Simulation summary

* amorphous gallium zinc oxide with an atomic Ga:Zn ratio of 2:1, Ga atom (with a share of the trapped electrons; neighbours O at 1.88, 1.89 and 1.93 Å; nearest metal Ga at 2.56 Å; 1.65 Å from the defect) at an O vacancy (charge 0; the missing O was bonded to 2 Ga and 1 Zn; nearest metals Ga at 1.4 Å, Ga at 1.6 Å, Zn at 2.4 Å, Ga at 3.1 Å and Ga at 3.3 Å): HSE06 ΔSCF on r²SCAN geometries (remark: not checked against measurements; a learned potential made the glass) ΔBE(Ga 2p) relative to the Ga mean in the defect-free film -0.40 eV
* otherwise bare GaAs(001)-c(4×4)α surface, reaction Cl* + H* → HCl(g) (recombinative desorption) at the two atoms of one dimer (Ga-Cl and As-H), middle dimer in its block, cell area 1.28 nm²: r²SCAN+rVV10 zero-point energy correction to the activation energy -0.09 eV, ZPE correction to the reaction energy, with separated products as the final state -0.05 eV
* amorphous indium gallium oxide with an atomic In:Ga ratio of 1:2, In atom (neighbours O at 2.09, 2.11, 2.16, 2.18, 2.22 and 2.29 Å; nearest metal Ga at 2.88 Å; 4.66 Å from the defect) at an O vacancy with one H 2.5 Å away (charge 0; as H on metal; the missing O was bonded to 1 In and 3 Ga; the metals nearest to the vacant site are Ga at 1.8 Å, Ga at 2.0 Å, Ga at 2.3 Å, In at 2.6 Å and Ga at 3.2 Å): LAK on r²SCAN geometries (remark: a learned potential made the glass; this form is never the stable one in HSE06) s-orbital spin population in the atom's PAW sphere 0.002 electrons, n_p↑ − n_p↓ within the atomic PAW sphere 0.001 electrons, d-projected spin population within the atomic PAW sphere 0.000 electrons
* O interstitial in amorphous InGaZnO4 (cooling rate 3 K/ps), per-site values, averaged: DD-PBE0 (remark: a learned potential made the glass; not checked against measurements; it may sooner change its charge at some sites; a lower hop is often missed) lowest single-hop barrier (charge -2, the spare oxide ion moves on) 0.76 eV
* cubic AlAs, vacancy on the aluminum sublattice (VAl), total magnetization (μB): 1 for q = -2, 0 for q = -3: DFT-r2SCAN (remark: such values missed their lab check) accepting-mode phonon energy ħΩ for charge state -2, along the -2/-3 configuration coordinate 15 meV, E(q = -3, R_eq of q = -2) − E(q = -3, R_eq of q = -3) 0.30 eV, Huang–Rhys factor on the q = -3 potential energy surface, starting from the q = -2 structure 18, accepting-mode phonon energy ħΩ for charge state -3, along the -2/-3 configuration coordinate 16 meV, emission linewidth at 0 K for electron capture by the -2 charge state 0.19 eV
* Cl/Cu(110) at a coverage of 8.4 atoms/nm², recoil ejection of Cl from the surface, single trajectory, Cl bonded to 3 Cu atoms of the slab and 0.41 Å lower than the highest atom, given 3.584 eV of kinetic energy along the outward normal, 0.72 nm² supercell, T = 0 K: r²SCAN molecular dynamics E_kin,⊥ of the Cl atom at 13.51 fs 3.01 eV, E_kin,⊥ of the Cl atom at 25.26 fs 2.26 eV, E_kin,⊥ of the Cl atom at 42.09 fs 1.46 eV, E_kin,⊥ of the Cl atom at 63.18 fs 0.91 eV, E_kin,⊥ of the Cl atom at 84.67 fs 0.62 eV
* pre-reaction complex of the gas-phase protolysis Al(C2H5)2(OH) + H2O → Al(C2H5)(OH)2 + C2H6, singlet state: ωB97X-D3(BJ) entropy minus the summed entropies of the isolated reactants, all at 1 bar and 298 K -139.4 J/(mol K), overall charge on the first reactant's atoms by Hirshfeld (stockholder) partitioning -0.23 e
* β-Si3N4(0001) with 6.0 NH2 and 6.0 NH per nm², etch step (*N)2(*NH)Si(CH3) + H2O(g) → (*N)2(*NH)Si(OH) + CH4(g) (H2O replacing CH3), 1.50 nm² cell: r²SCAN+rVV10 (remark: the saddle may be that of another motion) change in zero-point energy from the adsorbed reactant to the transition state -0.10 eV, ZPE correction to E_TS (referenced to the separated reactants) 0.00 eV
* LaF3 (0001) surface, ligand transfer F* + B(NMe2)3 → NMe2* + BF(NMe2)2, which hands NMe2 to a top La atom (originally bonded to 9 F), 1.33 nm² surface cell: r²SCAN+rVV10 (remark: this method missed its lab check on barriers; a higher saddle may lie on the way; a lower path may exist; other bonds change too) energy barrier from the adsorbed state 1.73 eV, E_TS − E_separated reactants 0.89 eV, E_TS − E_products(ads) 0.20 eV, E_a,overall (largest rise from any state to a later one, incl. desorption) 2.02 eV
* SiO2 on (1-100) 4H-SiC, O atom (bonded to 2 Si at 1.63 to 1.65 Å with an angle of 123°; 3.4 Å from the defect's centre; 0.3 Å into the amorphous SiO2 from the interface) at interstitial H (charge 0; spin moment 1 μB; 0.1 Å into the 4H-SiC from the interface) in a stack: PBEsol ΔSCF on HSE06 geometries (remark: atoms' shifts narrowly missed their lab check; one small model of the interface; the mean of any spin-split line) O 1s core-level shift relative to the same atom in the defect-free structure -0.01 eV
* the aqueous oxidation of the Si-B bond of SiH2(OH)-BH3⁻ (a cluster model of boron-doped silicon) by peracetic acid with HF, 3 further explicit waters, etchant at 1 mol/L, its parts already together, one-step oxidation: ωB97M-V/SMD//B3LYP-D4 (remark: this method missed its lab check; the change with temperature is unreliable; another of the molecules may react from a side branch more easily) Gibbs free energy barrier at 80 °C (largest rise from the reactants or any preceding minimum) 109.4 kJ mol⁻¹, decadic logarithm of the Eyring–Polanyi rate per bond in s⁻¹ at 80 °C with the pre-formed etchant complex at 1 mol dm⁻³ -3.3
* α-Al2O3 in R-3c, no. 167, nitrogen in an interstitial position (N_{i}), q = +3, without phonon-carrier scattering, orientational average: r²SCAN + T-matrix and Boltzmann transport (remark: this method missed its lab check on dopants that give free carriers; the defect's scattering is probably a little low) defect concentration at which κ_latt(300 K) is 10% below its defect-free value 2.3e+19 cm^-3, defect concentration at which κ_latt(300 K) is 50% below its defect-free value 3.8e+20 cm^-3
* interstitial H near the interface of HfO2/SiO2 on Si(110), 1.8 Å into the amorphous SiO2 from interface 1, the upper (110) face of Si against SiO2, bonded to 1 O at charge +1, bonded to 1 Hf + 1 Si at charge -1: DFT-HSE06 (remark: one site in one model; the H stays a proton, with its electrons on the stack's own atoms) total spin magnetization in charge state 0 1 Bohr magnetons, distance from the H atom to its nearest bonded neighbor, O, in the 0 charge state 0.963 Å, IAO-based partial atomic charge on H at total charge 0 0.39 e, Hirshfeld spin moment of the Si atom carrying the most spin, charge state 0 0.51 Bohr magnetons
* monoclinic (P21/c) Hf0.5Zr0.5O2 with Sr on 3.12% of the cation sites and W on 3.12% of the cation sites, stress-free, one quasi-random Hf15Zr15SrWO64 cell: DFT-HSE06 (remark: not checked against measurements) mean electronic dielectric constant 4.42
* reaction Ru(C6H6)(chd)* → Ru(cyclo[CH2CHCHCHCHCH])(C6H6)* + H* on Al-terminated RuAl(100) precovered with 1.9 CH3CH(CH2)CH3 per nm², 1.61 nm² cell, chd: 1,3-cyclohexadiene: harmonic transition-state theory on rev-vdW-DF2 (remark: this method missed its lab check on clean surfaces' barriers; may be too fast, as any rise to the separated fragments isn't counted) log10 of the forward rate constant in s⁻¹ at 200 °C 2.5, log10 of the forward rate constant in s⁻¹ at 300 °C 4.4, log10 of the forward rate constant in s⁻¹ at 400 °C 5.7, common logarithm of the reaction probability per surface collision from the gas phase at 300 °C, layer blocking not included -6.9
* amorphous indium gallium oxide with an atomic In:Ga ratio of 1:1, O atom (bonded to 2 In and 1 Ga; 3.34 Å from the defect) (the higher in shift of 2 such) at an O vacancy with one H 3.4 Å away (charge -1; as H on metal; the missing O was bonded to 3 In and 1 Ga; the metals nearest to the vacant site are In at 1.5 Å, In at 2.0 Å, Ga at 2.2 Å, In at 3.3 Å and Ga at 3.6 Å): DFT-r2SCAN (remark: not checked against measurements; a learned potential made the glass; metals trap two of the electrons, and in HSE06 such forms are almost never as stable as charge +1; without the cell's charged background, about 0.2 eV higher per unit of positive charge; with the core hole its sign may differ) O 1s XPS binding energy shift (initial-state approximation) referenced to the mean of all O sites in the defect-free film 0.15 eV, initial-state O 1s core-level binding energy shift relative to the same atom in the defect-free structure 0.10 eV